Q: What does HSE06+BSE give for BiScO3 in P-3m1, #164?
A: The refractive index at 589 nm with excitons is 2.696.

Q: What does HSE06+BSE give for YbTlBr3 in Pm-3m, #221 (with the lattice vectors of CsYbBr3)?
A: The refractive index at 589 nm with excitons is 2.171.

Q: What does HSE06+BSE give for GeFBr in P21/m?
A: The refractive index at 589 nm with excitons is 2.648.

Q: What does HSE06+BSE give for YAlGeO5 in Pbam?
A: The refractive index at 589 nm with excitons is 1.959.

Task: estimate the HSE06+BSE result for SnZrHfO6 in I4mm, #107.
Answer: refractive index at 589 nm with excitons 2.273

Task: estimate the HSE06+BSE result for B8 magnesium telluride (uniaxially strained by -0.5% along [1-100]).
Answer: refractive index at 589 nm with excitons 3.390

Q: What does HSE06+BSE give for Be2PN3 in Cmc2_1, #36?
A: The refractive index at 589 nm with excitons is 2.095.

Task: estimate the HSE06+BSE result for Hf2BiKO6 in R3, #146.
Answer: refractive index at 589 nm with excitons 2.230

Task: estimate the HSE06+BSE result for LuY2La3O9 in P3m1, #156 (biaxially strained by -1.5% in the (10-10) plane).
Answer: refractive index at 589 nm with excitons 2.159

Q: What does HSE06+BSE give for Y4PbCaO8 in F-43m, #216?
A: The refractive index at 589 nm with excitons is 2.180.

Q: What does HSE06+BSE give for cubic BaZrO3 in Pm-3m?
A: The refractive index at 589 nm with excitons is 2.252.

Q: What does HSE06+BSE give for Li2O in Pnma (+3% biaxial strain in the (100) plane)?
A: The refractive index at 589 nm with excitons is 1.877.
Experimentally, unstrained Li2O (Fm-3m) has a refractive index of 1.64 (at 590 nm).

Task: estimate the G0W0+BSE result for AlPO4 in Cmcm.
Answer: refractive index at 589 nm with excitons 1.692
In the lab, AlPO4 (berlinite, P3121) shows a refractive index of 1.524 (at 589 nm).

Q: What does HSE06+BSE give for Rb2Li2SeTe in P4mm?
A: The refractive index at 589 nm with excitons is 2.446.

Task: estimate the HSE06+BSE result for Sc4Pb3O9 in R3, #146.
Answer: refractive index at 589 nm with excitons 2.591

Q: What does HSE06+BSE give for Rn in Im-3m, #229 (under 3 GPa)?
A: The refractive index at 589 nm with excitons is 1.997.